crystal  symmetry  system  method  remark  result
Rb2AuBr3Cl  Amm2  -  LDA+SOC  -  DOS near EF (about ±0.2 eV) 0.461 states/eV per atom
D022 TaPd₃  I4/mmm  -  WC  -  DOS near EF (about ±0.2 eV) 0.361 states/eV per atom; ⟨vF⟩ 5.263 10⁵ m/s
SrPd₂In  R3̄m  -  PBEsol  -  DOS near EF (about ±0.2 eV) 0.491 states/eV per atom; ⟨vF⟩ 6.791 10⁵ m/s; Hill shear modulus 26.33 GPa; VRH-averaged elastic modulus E 67.98 GPa; elastic stiffness c11 133.2 GPa; elastic stiffness c12 62.59 GPa
D022 TaNi₃  -  +1.2% biaxial strain parallel to (100)  HSE06  -  DOS near EF (about ±0.2 eV) 0.259 states/eV per atom; ⟨vF⟩ 6.348 10⁵ m/s; strain-induced change in total energy 3.226 meV/atom; average in-plane stress (tensile positive) 3.436 GPa
HgZn₂Sn₂Te₅  Imm2  -  LDA  doubtful  DOS near EF (about ±0.2 eV) 0.273 states/eV per atom
Ta₂NbSi  Ama2  -0.5% biaxial strain parallel to (010)  HSE06  -  DOS near EF (about ±0.2 eV) 0.813 states/eV per atom; strain-induced change in total energy 0.746 meV/atom; average in-plane stress (tensile positive) -1.451 GPa
TiRh₄Zn₂Ge  P4/mmm  -  PBEsol  -  DOS near EF (about ±0.2 eV) 0.299 states/eV per atom; Hill shear modulus 79.21 GPa; VRH-averaged elastic modulus E 211.9 GPa; elastic stiffness c11 332.3 GPa; elastic stiffness c12 134.4 GPa; elastic stiffness c13 190.3 GPa
BaLuPd₂P₂  P3̄m1  -  PBEsol  -  DOS near EF (about ±0.2 eV) 0.261 states/eV per atom; Hill shear modulus 39.81 GPa; VRH-averaged elastic modulus E 105.2 GPa; elastic stiffness c11 180.1 GPa; elastic stiffness c12 107.2 GPa; elastic stiffness c13 52.98 GPa
InLiSn  F4̄3m  -  OFR2  -  DOS near EF (about ±0.2 eV) 0.430 states/eV per atom; ⟨vF⟩ 10.92 10⁵ m/s
Ba2YO4  I4/mmm  -  vdW-DF2  -  DOS near EF (about ±0.2 eV) 1.519 states/eV per atom
Li₂PdF₃Br  Amm2  -  OFR2  -  DOS near EF (about ±0.2 eV) 0.425 states/eV per atom
ZnSnBi₂  I4̄2d  -0.75% [001] uniaxial strain  r2SCAN  -  DOS near EF (about ±0.2 eV) 0.056 states/eV per atom; strain-induced change in total energy 0.210 meV/atom; σ_uniaxial (tensile > 0) -0.254 GPa
Ba₂YZrO₆  C2/m  -1.2% biaxial strain parallel to (001)  optB86b-vdW  -  DOS near EF (about ±0.2 eV) 1.054 states/eV per atom
Ti  P6/mmm  +1.5% axial strain along [0001] at fixed cross-section  SCAN  -  DOS near EF (about ±0.2 eV) 0.869 states/eV per atom; ⟨vF⟩ 2.336 10⁵ m/s; strain-induced change in total energy 2.246 meV/atom; σ_uniaxial (tensile > 0) 3.921 GPa
L12 Ni₃In  -  +2% axial strain along [110] at fixed cross-section  LDA  -  DOS near EF (about ±0.2 eV) 1.211 states/eV per atom; ⟨vF⟩ 2.081 10⁵ m/s; spin polarization near the Fermi level -37.61 %; maximum atom-resolved spin moment 0.212 μ_B
Ti₂Ru₃AgAl₂  P4/mmm  -  r²SCAN+SOC  -  DOS near EF (about ±0.2 eV) 0.223 states/eV per atom
RhNi₂Mg₃  P4/mmm  -  HSE06  -  DOS near EF (about ±0.2 eV) 0.241 states/eV per atom
Ga₂Sb  P6₃/mmc  +2.4% [0001] uniaxial strain  optB86b-vdW  -  DOS near EF (about ±0.2 eV) 0.413 states/eV per atom
Si₃C  P3̄m1  -  GFN1-xTB (tight binding)  -  DOS near EF (about ±0.2 eV) 0.147 states/eV per atom
ZrVP  I4/mmm  -  r²SCAN+D3(BJ)-ATM  -  DOS near EF (about ±0.2 eV) 0.521 states/eV per atom
Au4BC  P4/mmm  -  OFR2  -  DOS near EF (about ±0.2 eV) 0.552 states/eV per atom
ScZr₂Zn₆  P6/mmm  -  PBEsol  -  DOS near EF (about ±0.2 eV) 0.718 states/eV per atom; Hill shear modulus 65.89 GPa; VRH-averaged elastic modulus E 163.8 GPa; elastic stiffness c11 217.7 GPa; elastic stiffness c12 53.21 GPa; elastic stiffness c13 73.31 GPa
ordered Sc₂P₀.₅As₀.₅Bi  P2/m  -  MS2  -  DOS near EF (about ±0.2 eV) 0.250 states/eV per atom
Zr3Mo3C4  C2  -  r2SCAN  -  DOS near EF (about ±0.2 eV) 0.509 states/eV per atom